First-principles data

## Fe9HfZr2 (#166)
r²SCAN results
N(E_F) with SOC: 0.41 per eV per atom
spin-orbit-corrected cohesive energy E_coh: 5.02 eV/atom

## HfV3Ga2N2 (P3m1)
r²SCAN results
N(E_F) with SOC: 0.55 per eV per atom